Task: estimate the r2SCAN with semicore states result for an In atom (bonded to 6 O at 2.05 to 2.29 Å) in indium gallium oxide (amorphous, 1 In per 1 Ga) (non-defective cell, melt-quench realization 8) (remark: such values missed their lab check, which had only other elements; a learned potential made the glass).
Answer: ¹¹⁵In C_Q 267 MHz

Q: What does HSE06 on r2SCAN geometries give for an In atom (bonded to 5 O; to 6 O without the defect; 2.64 Å from the defect) at interstitial H (charge -1; as H on metal; nearest metals In at 1.8 Å, Zn at 2.0 Å, In at 2.6 Å, Ga at 3.0 Å and Ga at 3.2 Å) in a-In–Ga–Zn–O with cation ratio In:Ga:Zn = 4:1:1 (remark: such values missed their lab check, which had only other elements; a learned potential made the glass; usually not the lowest form at this charge)?
A: The ¹¹⁵In C_Q is 349 MHz.

Q: What does HSE06 on r2SCAN geometries give for an In atom (bonded to 6 O; 3.80 Å from the defect) at interstitial H (charge -1; as H on metal; nearest metals Zn at 1.6 Å, Zn at 1.7 Å, In at 2.9 Å, In at 3.3 Å and Zn at 3.6 Å) in indium zinc oxide (amorphous, 2 In per 1 Zn) (remark: such values missed their lab check, which had only other elements; a learned potential made the glass; usually not the lowest form at this charge; includes a lasting rearrangement of the glass)?
A: The ¹¹⁵In C_Q is 236 MHz.

Task: estimate the DFT-r2SCAN result for an In atom (bonded to 6 O; 3.71 Å from the defect) at an O vacancy (charge +2; the missing O was bonded to 2 In and 2 Zn; nearest metals Zn at 2.1 Å, In at 2.3 Å, Zn at 2.5 Å, In at 3.0 Å and In at 3.6 Å) in amorphous In-Zn oxide (In:Zn = 1:1) (remark: such values missed their lab check, which had only other elements; a learned potential made the glass; includes a lasting rearrangement of the glass).
Answer: ¹¹⁵In C_Q 157 MHz and electric field gradient asymmetry parameter 0.83

Q: What does HSE06 on r2SCAN geometries give for an In atom (bonded to 6 O; to 5 O without the defect; 3.85 Å from the defect) at an O vacancy with one H 2.9 Å away (charge -1; as H on metal; the missing O was bonded to 2 Ga and 1 Zn; the metals nearest to the vacant site are In at 2.1 Å, In at 2.1 Å, Zn at 2.2 Å, Zn at 3.3 Å and Ga at 3.4 Å) in a-In–Ga–Zn–O with cation ratio In:Ga:Zn = 2:1:2 (remark: such values missed their lab check, which had only other elements; a learned potential made the glass; it may ionize in a larger cell; metals trap two of the electrons, and in HSE06 such forms are almost never as stable as charge +1; includes a lasting rearrangement of the glass)?
A: The ¹¹⁵In C_Q is -118 MHz.

Q: What does DFT-r2SCAN give for an In atom (bonded to 5 O; 3.16 Å from the defect) at interstitial H (charge -1; as H on metal; nearest metals Zn at 1.7 Å, In at 1.9 Å, Zn at 2.6 Å, In at 3.2 Å and In at 3.3 Å) in a-In–Ga–Zn–O with cation ratio In:Ga:Zn = 5:1:3 (remark: such values missed their lab check, which had only other elements; a learned potential made the glass; usually not the lowest form at this charge; includes a lasting rearrangement of the glass)?
A: The ¹¹⁵In C_Q is -243 MHz and the electric field gradient asymmetry parameter is 0.82.

Task: estimate the LAK on r2SCAN geometries result for an In atom (bonded to 6 O at 2.06 to 2.44 Å) in indium gallium oxide (amorphous, 2 In per 1 Ga) (non-defective cell, melt-quench realization 7) (remark: such values missed their lab check, which had only other elements; a learned potential made the glass).
Answer: ¹¹⁵In C_Q -182 MHz

Task: estimate the LAK on r2SCAN geometries result for an In atom (bonded to 5 O; 3.51 Å from the defect) at interstitial H (charge -1; as H on metal; nearest metals In at 1.8 Å, In at 1.9 Å, In at 3.0 Å, In at 3.5 Å and Zn at 3.6 Å) in indium zinc oxide (amorphous, 5 In per 1 Zn) (remark: such values missed their lab check, which had only other elements; a learned potential made the glass; usually not the lowest form at this charge).
Answer: ¹¹⁵In C_Q 220 MHz